{"formula": "SrGeTe2", "sg": "P4/mmm", "xc": "r²SCAN+rVV10", "formation energy from the elements [eV/atom]": -0.89}